When a palladium-on-copper substitution (site 2 of 2) in ordered Ba₀.₅Sr₁.₅Cu (C2/m) (sublattice concentration 1/12) is calculated with r2SCAN+D3(BJ), the DOS within ~0.4 eV of E_F is 0.840 states/eV per atom.
When K substituting for Mo (site 2 of 2) in delta-MoN (P63mc) (1 in 16) is calculated with GGA-PBEsol (remark: doubtful: the cells may differ in a second way, such as a distortion that only some of them made, so their differences needn't come from the stated change), the DOS within ~0.4 eV of E_F is 0.431 states/eV per atom.
We ran r²SCAN on a cobalt-on-iron substitution in FeNi₆Ge (P4/mmm) (sublattice concentration 1/4) and found that its DOS within ~0.4 eV of E_F is 0.666 states/eV per atom, its spin polarization around the Fermi energy is -54.06 %, its net μ_spin per cell is 24.33 μB and its largest on-site spin moment is 3.267 μB.
When a neutral niobium vacancy defect in a sheet of triniobium octabromide (calculated in a cell of 33 atoms) is calculated with r²SCAN (remark: doubtful: the average over energy may be far from the value at the Fermi level itself, and can even change the other way), the DOS within ~0.4 eV of E_F is 0.264 states/eV per atom.
We ran GGA-PBEsol on indium(I) selenide (P6₃/mmc) and found that its DOS within ~0.4 eV of E_F is 0.343 states/eV per atom.
When an aluminum-on-gallium substitution in LaY₂Ga₆ (P3̄1m) (sublattice concentration 1/18) is calculated with r²SCAN, the DOS within ~0.4 eV of E_F is 0.404 states/eV per atom.
When a neutral hafnium vacancy defect in Hf₂Pd₉Sn (P4/mmm) (calculated in a cell of 24 atoms) is calculated with r2SCAN+SOC, the DOS within ~0.4 eV of E_F is 0.555 states/eV per atom.
When a sodium-on-strontium substitution in Sr₂Pt₃Sn (R3̄m) (sublattice concentration 1/8) is calculated with MS2, the DOS within ~0.4 eV of E_F is 0.426 states/eV per atom.
When an indium-on-magnesium substitution (site 5 of 5) in Mg₁₅Y (P6̄m2) (sublattice concentration 1/30) is calculated with MS-PBEl, the DOS within ~0.4 eV of E_F is 0.461 states/eV per atom.
When a titanium-on-zirconium substitution in Zr₂PdAl₃ (R3̄m) (sublattice concentration 1/8) is calculated with HSE, the DOS within ~0.4 eV of E_F is 0.628 states/eV per atom.
We ran r²SCAN on Zr₆AuAg (I4/mmm) and found that its DOS within ~0.4 eV of E_F is 0.804 states/eV per atom.
We ran rev-vdW-DF2 on a niobium-on-molybdenum substitution (next to 6 Ge and 4 Si) in WMo₂Ge₃Si₃ (Cm) (sublattice concentration 1/6) and found that its DOS within ~0.4 eV of E_F is 0.229 states/eV per atom.
When a neutral indium vacancy defect in ScInTe₂ (R3m) (calculated in a cell of 28 atoms) is calculated with HSE, the DOS within ~0.4 eV of E_F is 0.125 states/eV per atom.
When Ti8CN3 (P-4m2) is calculated with GGA-PBEsol, the DOS within ~0.4 eV of E_F is 0.528 states/eV per atom.
We ran r2SCAN-L on Hf3Fe2Ni (P4/mmm) and found that its DOS within ~0.4 eV of E_F is 0.749 states/eV per atom.
When TiAgCu4 (F-43m) is calculated with v2-sregTM, the DOS within ~0.4 eV of E_F is 0.602 states/eV per atom.
When a neutral Ta vacancy in HfTa2Si2 (P4/mbm) (30-atom cell) is calculated with GGA-PBEsol, the DOS within ~0.4 eV of E_F is 0.356 states/eV per atom.
When a lithium-on-gallium substitution in CaRh₃GaGe (P6̄m2) (sublattice concentration 1/6) is calculated with HSE, the DOS within ~0.4 eV of E_F is 0.344 states/eV per atom.
We ran HISS on Bi substituting for Sb (site 2 of 3) in Co4AsSb3 (Pmm2) (1 in 12) (remark: doubtful: the cells may be in different spin or electronic states, so their differences needn't come from the stated change) and found that its DOS within ~0.4 eV of E_F is 0.420 states/eV per atom.
When a neutral Ir vacancy (site 1 of 2) in Ti2MnIr2NiAl2 (P-4m2) (32-atom cell) is calculated with LDA, the DOS within ~0.4 eV of E_F is 0.650 states/eV per atom.
When an arsenic-on-tin substitution (site 2 of 4) in Au₅GaSn₄ (P1) (sublattice concentration 1/12) is calculated with r2SCAN+SOC, the DOS within ~0.4 eV of E_F is 0.381 states/eV per atom.
We ran GGA-PBEsol on a sulfur-on-selenium substitution (site 1 of 3) in Ta₅Se₈ (C2/m) (sublattice concentration 1/16) and found that its DOS within ~0.4 eV of E_F is 0.562 states/eV per atom.
We ran r²SCAN on Ag substituting for Ir in SrIrNi (Imma) (1 in 12) and found that its DOS within ~0.4 eV of E_F is 0.700 states/eV per atom.
When a vanadium-on-titanium substitution in Zr₂TiSi₂ (P4/mbm) (sublattice concentration 1/6) is calculated with r²SCAN, the DOS within ~0.4 eV of E_F is 0.780 states/eV per atom.
When a neutral copper vacancy defect in Rh₃CuAl₄ (Pmmm) (calculated in a cell of 32 atoms) is calculated with HSE, the DOS within ~0.4 eV of E_F is 0.292 states/eV per atom.
When a neutral titanium vacancy defect (next to 5 C and 1 N) in TiNbCN (P4mm) (calculated in a cell of 32 atoms) is calculated with rSCAN, the DOS within ~0.4 eV of E_F is 0.338 states/eV per atom.
When a neutral Ca vacancy (20-fold site) in Ca3Pt7Al2 (C2/m) (36-atom cell) is calculated with GGA-PBEsol, the DOS within ~0.4 eV of E_F is 0.458 states/eV per atom.
We ran BEEF-vdW on PdFe4Ni2 (P-1) and found that its DOS within ~0.4 eV of E_F is 0.929 states/eV per atom, its spin polarization around the Fermi energy is -65.21 % and its largest on-site spin moment is 2.726 μB.
We ran WC on NbPtSi (Pnma) and found that its DOS within ~0.4 eV of E_F is 0.574 states/eV per atom.
We ran GGA-PBEsol on MgSc4Ag2Zn (R-3m) and found that its DOS within ~0.4 eV of E_F is 1.048 states/eV per atom.
When a thallium-on-aluminum substitution (5-fold site) in CaZn₂Al₂ (Cmme) (sublattice concentration 1/12) is calculated with HISS, the DOS within ~0.4 eV of E_F is 0.293 states/eV per atom.
When an indium-on-zinc substitution in La₂Rh₃ZnP₄ (P4̄m2) (sublattice concentration 1/4) is calculated with r2SCAN+SOC, the DOS within ~0.4 eV of E_F is 0.343 states/eV per atom.